O vacancy near the interface of monoclinic-phase ZrO2(001) on an amorphous SiO2 layer, mixed Si/Zr coordination (1 Si, 1 Zr), 0.6 Å inside a-SiO2 from interface 1 by DFT-r2SCAN (remark: one site in one model; a metastable level in HSE06; the same calculation in HSE06 missed its lab check) → defect level (+2/+1) measured from the valence band edge of monoclinic ZrO2 3.71 eV, defect level (+1/0) measured from the valence band edge of monoclinic ZrO2 3.18 eV